| formula | space group | theory | result |
|---|---|---|---|
| ZrAlSe | P4/nmm, tetragonal | WC | density of states within about 0.2 eV of the Fermi level 0.496 states/eV per atom |
| LaZnSi | I4$_1$md, tetragonal | r2SCAN+SOC | density of states within about 0.2 eV of the Fermi level 0.656 states/eV per atom |
| ZrTiRu | I4mm, tetragonal | DFT (LDA) | density of states within about 0.2 eV of the Fermi level 0.961 states/eV per atom; mean Fermi velocity 2.954 10⁵ m/s |
| Zr$_4$SnC$_2$Sb | P$\bar{6}$m2, hexagonal | mBEEF | density of states within about 0.2 eV of the Fermi level 0.472 states/eV per atom |